{"compound": "gaseous V(NtBu)Cl3", "system": "name: (tert-butylimido)trichlorovanadium", "method": "ωB97M-V//ωB97X-D3(BJ)", "remark": "the ion is at best metastable", "cation relaxation energy (E_relaxed − E_neutral geometry) [eV]": -0.46}
{"compound": "gaseous Ge(Me-amd)2", "system": "name: bis(N,N'-dimethylacetamidinato)germanium", "method": "ωB97M-V//ωB97X-D3(BJ)", "cation relaxation energy (E_relaxed − E_neutral geometry) [eV]": -0.83}
{"compound": "gaseous Nb(SiMe3)F4", "system": "name: tetrafluoro(trimethylsilyl)niobium", "method": "ωB97M-V//ωB97X-D3(BJ)", "ΔE_relax (cation, neutral geometry → rearranged cation geometry) [eV]": -2.33, "change in anion energy upon geometry optimization from the neutral structure [eV]": -0.79}
{"compound": "gaseous Mg(EtCp)F", "system": "name: (ethylcyclopentadienyl)fluoromagnesium", "method": "ωB97M-V//ωB97X-D3(BJ)", "cation relaxation energy (E_relaxed − E_neutral geometry) [eV]": -0.35}